## Ir (iridium) (Fm-3m, no. 225), (111) cleavage through a layer of substitutional Ti on Ir sites, titanium sheet concentration 3.91/nm², equivalent to 1 in every 4 primitive planar cells, neutral supercell, split at an interlayer distance of 2.22 Å
RPBE on rescaled r²SCAN geometries results
remark: the same calculation in r2SCAN missed its lab check
change in relaxed ideal work of fracture per Ti atom (energy at the new surface minus that in the bulk, negative if embrittling): 0.44 eV
relative change in relaxed W_sep vs. the pure crystal: 6.5 %